Simulation summary

## ZrB2 (zirconium boride) (P6/mmm), Os diffusion by exchange with a vacancy, occupying the Zr lattice site, associated with a missing Zr atom
PBEsol on r²SCAN geometries results
remark: not checked against measurements; may not be converged with the cell's size
Eb(solute–vacancy), with Eb > 0 for attraction: 0.87 eV

## OsAl (Pm-3m), Sb diffusion by exchange with a vacancy, occupying the Al lattice site, associated with a missing Al atom
optB86b-vdW on r²SCAN geometries results
remark: not checked against measurements; in the lowest pair an atom of Os has filled the Al vacancy and left its own site empty
Eb(solute–vacancy), with Eb > 0 for attraction: 0.44 eV

## MoSi2 (moly disilicide) (I4/mmm), Be diffusion by exchange with a vacancy, occupying the Si lattice site, associated with a missing Si atom
RPBE on r²SCAN geometries results
remark: not checked against measurements; may not be converged with the cell's size
Eb(solute–vacancy), with Eb > 0 for attraction: -0.45 eV

## RhSi (Pnma), Zr migration by the vacancy mechanism, on Rh's site, paired with a vacancy of Rh, axes b < a < c
r2SCAN meta-GGA results
remark: not checked against measurements; may not be converged with the cell's size; the host rearranges differently round the pair and the lone vacancy
Eb(solute–vacancy), with Eb > 0 for attraction: 0.44 eV

## NbSi2 (P6222), Co migration by the vacancy mechanism, on Nb's site, paired with a vacancy of Nb
RPBE on r²SCAN geometries results
remark: not checked against measurements
Eb(solute–vacancy), with Eb > 0 for attraction: 0.24 eV

## NbB2 (niobium diboride) (P6/mmm), Rh diffusion by exchange with a vacancy, occupying the Nb lattice site, associated with a missing Nb atom
r2SCAN meta-GGA results
remark: not checked against measurements; the ideal crystal is unstable in this method
Eb(solute–vacancy), with Eb > 0 for attraction: -0.06 eV

## IrSi (iridium monosilicide) (Pnma), vanadium diffusion by exchange with a vacancy, Ir-site species + V_Ir pair, cell setting with b < a < c
RPBE on r²SCAN geometries results
remark: not checked against measurements
Eb(solute–vacancy), with Eb > 0 for attraction: 0.13 eV

## RhAl (rhodium aluminide) (Pm-3m), vanadium diffusion by exchange with a vacancy, occupying the Rh lattice site, associated with a missing Rh atom
PBEsol on r²SCAN geometries results
remark: not checked against measurements
Eb(solute–vacancy), with Eb > 0 for attraction: 0.07 eV